When oxygen-vacancy–sulfur complex near the amorphous SiO₂/amorphous InGaZnO₄ interface (model no. 2) (1.7 Å into the a-SiO₂ from interface 1) is calculated with r2SCAN (remark: one site in one model; a metastable level in HSE06; the same calculation in HSE06 missed its lab check), the +2/+1 trap level above the valence band edge of amorphous InGaZnO₄ is 1.02 eV and the +1/0 trap level above the valence band edge of amorphous InGaZnO₄ is 0.13 eV.